DFT results

The (111) surface of BaSr4U3O14 (Cmce) was studied in DFT (r2SCAN) (remark: may be polar), where its surface energy σ equals 1.11 J/m2. the V₂Na₅N₅(31-1) surface (C2/m) was studied in DFT (r2SCAN) (remark: perhaps lowered by a distortion), where its surface energy σ equals 0.65 J/m2. Within DFT (r2SCAN), the Cr₁₂Ba₁₇NaS₃₆(111) surface (C2) is found to have a surface energy σ of 0.64 J/m2. the low-cristobalite GaPO₄(110) surface was studied in DFT (r2SCAN), where its surface energy σ equals 1.00 J/m2. Within DFT (r2SCAN), the Pt₃Si₂(130) surface (Cmcm) is found to have a surface energy σ of 1.14 J/m2. the TaHf₂Si₂(210) surface (P4/mbm) was studied in DFT (r2SCAN), where its surface energy σ equals 2.67 J/m2. the Fe₂MgCu₃O₈(01-12) surface (R-3m) was studied in r2SCAN+U+rVV10, where its surface energy σ equals 1.46 J/m2. Within r2SCAN+rVV10, the GaNaCl₄(102) surface (P2₁2₁2₁) (remark: perhaps lowered by a distortion) is found to have a surface energy σ of 0.21 J/m2. the W₈Nb(01-12) surface (R-3) was studied in DFT (r2SCAN), where its surface energy σ equals 3.81 J/m2. Within DFT (r2SCAN), the Nb₅Si₂As(111) surface (I4/mcm) is found to have a surface energy σ of 2.31 J/m2. Within r2SCAN+rVV10, the (10-14) surface of SnBi2Se (R-3m) (remark: perhaps lowered by a distortion) is found to have a surface energy σ of 0.46 J/m2. the Ag₂P₃O₉(10-10) surface (P6₃/mcm) was studied in DFT (r2SCAN), where its surface energy σ equals 0.33 J/m2. the Ni₂Zr(100) surface (Fd-3m) (NSP calculation) was studied in DFT (r2SCAN), where its surface energy σ equals 2.05 J/m2. the BiAs(01-12) surface (R3m) was studied in DFT (r2SCAN), where its surface energy σ equals 0.34 J/m2. Within DFT (r2SCAN), the (13-1) surface of Cu2SnS3 (Cc) is found to have a surface energy σ of 0.37 J/m2. the TiTl₂O₃(001) surface (Pnma) was studied in DFT (r2SCAN) (remark: perhaps lowered by a distortion), where its surface energy σ equals 0.26 J/m2. the Ac₅Te₇(001) surface (C2/m) was studied in r2SCAN+rVV10, where its surface energy σ equals 0.53 J/m2. the MgSm₂Se₄(111) surface (Fd-3m) was studied in r2SCAN+rVV10, where its surface energy σ equals 0.78 J/m2. The (10-1) surface of Cu2CdGeTeSe3 (Cm) was studied in DFT (r2SCAN) (remark: may be polar), where its surface energy σ equals 0.43 J/m2. Within r2SCAN+rVV10, the Ba₃Sb₄(011) surface (Fdd2) is found to have a surface energy σ of 0.53 J/m2. Within r2SCAN+rVV10, the 1T-ZrS₂(0001) surface is found to have a surface energy σ of 0.16 J/m2. The (210) surface of Sc3PbB (Pm-3m) was studied in r2SCAN+rVV10, where its surface energy σ equals 1.93 J/m2. The (100) surface of Sr2CdWO6 (P21/c) was studied in DFT (r2SCAN) (remark: perhaps lowered by a distortion), where its surface energy σ equals 1.13 J/m2. Within DFT (r2SCAN), the Al₂Hf₃N(211) surface (P4₁32) is found to have a surface energy σ of 2.06 J/m2.